First-principles data

HgPo (Fm-3m) by DFT (r2SCAN) → zinc-blende relative energy ΔE_ZB -93 meV per atom
cubic strontium polonide (Fm-3m) by DFT (r2SCAN) → zinc-blende relative energy ΔE_ZB 316 meV per atom
rock salt sodium hydride by r2SCAN+rVV10 → zinc-blende relative energy ΔE_ZB 77 meV per atom